Simulation summary

Crystal, Case, Functional, Remark, Mean Born effective charge of Ca along a [e], Mean Born effective charge of Ca along b [e], Mean Born effective charge of Ca along c [e], Mean Born effective charge of Sr along a [e], Mean Born effective charge of Sr along b [e], Mean Born effective charge of Sr along c [e]
perovskite-type CaTiO3 in which strontium replaces 1 of the calcium atoms and hafnium replaces 1 of the titanium atoms in 8 formula units, "P1, one SQS, σij = 0, pseudocubic frame with a ≤ b ≤ c", PBEsol on r2SCAN+rVV10 geometries, not checked against measurements, 2.43, 2.44, 2.49, 2.45, 2.63, 2.34